Calculated properties

- CHCHCCC adsorbed on Al/Cu-terminated η2-CuAl(001) (axes b < c < a): rev-vdW-DF2 q_ads (Bader) -2.65 e, adsorption-induced work function change at a coverage of one adsorbate per 1.23 nm² 0.12 eV, maximum harmonic vibrational wavenumber of the adsorbate 3035 cm-1
- CH2CH2I(ads) on C2H5-precovered Ru(0001) with a C2H5 areal density of 4.9 × 10^14 cm⁻², cell cross-section 1.02 nm^2: rev-vdW-DF2 (remark: an adsorbed state may be short-lived; the layer has a lower arrangement that the search missed; the search may have missed a lower arrangement of the layer) q_ads (Bader) -0.26 e, work function shift upon adsorption -0.09 eV, maximum harmonic vibrational wavenumber of the adsorbate 3046 cm-1
- MoCl5 on Mo3Si(110) with Si termination and an Mo precoverage of 17.7 per nm², cell cross-section 1.35 nm^2: rev-vdW-DF2 (remark: an adsorbed state may be short-lived; it may split as it lands) q_ads (Bader) -1.88 e, work function shift upon adsorption 0.82 eV, maximum harmonic vibrational wavenumber of the adsorbate 319 cm-1
- HBr surface species on C54-TiSi2(131) with Si and Ti in the outermost layer (axis lengths a < b < c): rev-vdW-DF2 (remark: some starts fell apart, so it may be short-lived) q_ads (Bader) 0.00 e, adsorption-induced work function change at a coverage of one adsorbate per 1.11 nm² -0.41 eV
- adsorbate cyclo[C(CH3)CH2CH2CH2CH2] on a HfN(100) slab with Hf and N both in the terminating layer: rev-vdW-DF2 q_ads (Bader) -0.71 e, adsorption-induced work function change at a coverage of one adsorbate per 1.03 nm² 0.15 eV, maximum harmonic vibrational wavenumber of the adsorbate 2988 cm-1
- CCCHCC adsorbed on Al/Ru-terminated RuAl(110): rev-vdW-DF2 q_ads (Bader) -2.47 e, adsorption-induced work function change at a coverage of one adsorbate per 1.01 nm² -0.03 eV, maximum harmonic vibrational wavenumber of the adsorbate 3028 cm-1
- adsorbed NH2NH on Mo(321) with preadsorbed I at 5.4 atoms/nm², cell cross-section 1.11 nm^2: rev-vdW-DF2 (remark: the layer rearranges into a higher form than its reference, and a lower one may exist) q_ads (Bader) -0.46 e, work function shift upon adsorption -0.15 eV, maximum harmonic vibrational wavenumber of the adsorbate 3300 cm-1
- CH3 adsorbed at Co/Si-terminated CoSi(100) with 1.3 nm⁻² of pre-adsorbed iPr-amd, 1.56 nm² cell, iPr-amd: N,N'-diisopropylacetamidinate: rev-vdW-DF2 q_ads (Bader) -0.67 e, work function shift upon adsorption -0.12 eV, maximum harmonic vibrational wavenumber of the adsorbate 3057 cm-1
- CH2CH2OH adsorbed on a (111) iridium surface already carrying 1.9 ethylcyclopentadienyl ligands per square nanometer, cell cross-section 1.61 nm^2: rev-vdW-DF2 q_ads (Bader) -0.15 e, work function shift upon adsorption -0.12 eV, maximum harmonic vibrational wavenumber of the adsorbate 3408 cm-1
- H adatom on the Al-terminated (10-11) surface of Ni2Al3: rev-vdW-DF2 q_ads (Bader) -0.72 e, adsorption-induced work function change at a coverage of one adsorbate per 1.21 nm² 0.18 eV, maximum harmonic vibrational wavenumber of the adsorbate 1731 cm-1
- SiH2Cl2 on hexagonal La2O3(0001) fluorinated to 15.0 F per nm², associative (non-dissociative) adsorption at 0.83 nm⁻²: r2SCAN+rVV10 (remark: one of several forms of this termination; the surface is metastable, as it has a lower form) adsorbate net charge from Bader analysis 0.04 e, vacuum energy level shift on adsorption -0.32 eV
- Mo(CH3NCH2)(N(CH3)2)3 adsorbed on Mo/Si-terminated tetragonal MoSi2(110): rev-vdW-DF2 q_ads (Bader) -0.85 e, adsorption-induced work function change at a coverage of one adsorbate per 1.61 nm² -0.91 eV, maximum harmonic vibrational wavenumber of the adsorbate 3029 cm-1
- Co(CO)3(NO) on CoSi2(111) with Si termination and an Cl precoverage of 8.1 per nm², cell cross-section 1.12 nm^2: rev-vdW-DF2 (remark: the surface itself rearranges) q_ads (Bader) 0.00 e, work function shift upon adsorption 0.05 eV, maximum harmonic vibrational wavenumber of the adsorbate 2074 cm-1
- O3 adsorbed on the bare (111) surface of Ge in a (2×2) adatom plus rest-atom reconstruction, associative (non-dissociative) adsorption at 0.60 nm⁻²: r2SCAN+rVV10 (remark: at best metastable, as a reacted form is lower in r2SCAN+rVV10; a bond of the surface opens) adsorbate net charge from Bader analysis -1.28 e, vacuum energy level shift on adsorption 0.22 eV
- adsorbed CH2NH2 on the Al-terminated ZrAl3(110) slab in the D0₂₃ structure: rev-vdW-DF2 q_ads (Bader) -0.80 e, adsorption-induced work function change at a coverage of one adsorbate per 1.47 nm² -0.51 eV, maximum harmonic vibrational wavenumber of the adsorbate 3369 cm-1
- OH adspecies on the Al termination of NiAl(100): rev-vdW-DF2 q_ads (Bader) -0.96 e, adsorption-induced work function change at a coverage of one adsorbate per 1.0 nm² -0.17 eV, maximum harmonic vibrational wavenumber of the adsorbate 3506 cm-1
- atomic N/InAs(110), clean surface, coverage of 0.64 nm⁻²: r2SCAN+rVV10 (remark: a bond of the surface opens) adsorbate net charge from Bader analysis -1.40 e, vacuum energy level shift on adsorption -0.02 eV, adsorbate magnetic moment, Hirshfeld spin analysis, magnitude 0.28 μB
- SiH3Cl adsorbed on Ni/Si-terminated NiSi(111) precovered with 2.6 PF3 per nm², 1.16 nm² cell: rev-vdW-DF2 (remark: an adsorbed state may be short-lived) q_ads (Bader) 0.03 e, work function shift upon adsorption -0.19 eV, maximum harmonic vibrational wavenumber of the adsorbate 2212 cm-1
- RhF6 adsorbed on the mixed aluminum/rhodium-terminated (110) face of RhAl already covered with 9.9 fluorine atoms per square nanometer, cell cross-section 1.01 nm^2: rev-vdW-DF2 (remark: the surface itself rearranges; the layer rearranges into a lower form than its reference; an adsorbed state may be short-lived; it may split as it lands; the layer has a lower arrangement that the search missed; the search may have missed a lower arrangement of the layer; may include a further rebuilding of the surface) q_ads (Bader) -2.69 e, work function shift upon adsorption 0.41 eV, maximum harmonic vibrational wavenumber of the adsorbate 628 cm-1
- Al(CH3)2Cl adsorbed at 17.5 F nm⁻² precoverage on the Al-terminated γ-TiAl(110) surface, cell cross-section 1.37 nm^2: rev-vdW-DF2 (remark: the surface itself rearranges; the layer has a lower arrangement that the search missed; may include a further rebuilding of the surface) q_ads (Bader) 0.08 e, work function shift upon adsorption -0.20 eV, maximum harmonic vibrational wavenumber of the adsorbate 3008 cm-1
- SiH3N(CH3)2 on the Si-terminated PtSi(011) surface (axes b < a < c) with a precoverage of 6.3 Cl per nm², cell cross-section 1.58 nm^2: rev-vdW-DF2 q_ads (Bader) 0.11 e, work function shift upon adsorption -0.35 eV, maximum harmonic vibrational wavenumber of the adsorbate 3016 cm-1
- Al(N(CH3)2)2 adsorbed on Al/Co-terminated CoAl(110) precovered with 14.3 Al per nm², 0.91 nm² cell: rev-vdW-DF2 q_ads (Bader) -0.64 e, work function shift upon adsorption -1.17 eV, maximum harmonic vibrational wavenumber of the adsorbate 2987 cm-1
- SiCl2 on Si-precovered (13.4 nm⁻²) Ni-terminated δ-Ni2Si(100), b<a<c, cell cross-section 1.05 nm^2: rev-vdW-DF2 (remark: the surface itself rearranges; the layer rearranges into a higher form than its reference, and a lower one may exist) q_ads (Bader) -0.25 e, work function shift upon adsorption 0.03 eV, maximum harmonic vibrational wavenumber of the adsorbate 505 cm-1
- CH3CCH2 on the Al/Cu-terminated (101) facet of the θ phase of CuAl2: rev-vdW-DF2 q_ads (Bader) -0.76 e, adsorption-induced work function change at a coverage of one adsorbate per 1.41 nm² -0.26 eV, maximum harmonic vibrational wavenumber of the adsorbate 3055 cm-1